Computed values

- BN [Fmm2, No. 42], -2% uniaxial strain along [010]: rev-vdW-DF2 conduction-band effective mass 0.47 m_0